4H-SiC [#186], C vacancy, 4H polytype, charge -1, spin 1/2, on the quasi-cubic site of C, about Cs symmetry, nucleus: C with 4 Si at 1.87 to 1.95 Å, 3.54 Å from the atom with the most spin, mean of 2 alike / r2SCAN on HSE06 geometries (remark: in a test radical the isotropic part was over 25% off the all-electron value) / isotropic ¹³C hyperfine coupling constant: 24.0 MHz / axial component b of the carbon-13 hyperfine tensor (A∥ = a + 2b): 3.21 MHz